First-principles data

r2SCAN+SOC run on Pd₃Se (#63) finished: density of states within about 0.4 eV of the Fermi level = 0.520 states/eV per atom
DFT (PBEsol) run on YCo₃Ni₂ (#191) finished: spin polarisation near the Fermi level = -55.44 %, largest spin moment on one atom = 1.452 μB
DFT (PBEsol) run on Ca₂LaScCu₂Se₆ (#2), superlattice, 2/2 stacking finished: energy of formation = -1.46 eV per atom
hybrid DFT (HSE06) run on Mg₃Cd₃SeSTe₄ (#8), superlattice, 2/2 stacking finished: calculated band gap = 2.02 eV
WC run on PtIn2 (Fm-3m) finished: density of states within about 0.4 eV of the Fermi level = 0.378 states/eV per atom
DFT (PBEsol) run on Hf₄Os₂Al₃In₃ (#164), superlattice, 2/2 stacking finished: volume = 18.0 Å³ per atom
revTPSS run on Ba2MgZnN (P4/mmm) finished: density of states within about 0.4 eV of the Fermi level = 0.670 states/eV per atom
GLLB-SC run on matlockite-type BaFI (#129) finished: mean electron mass = 0.47 electron masses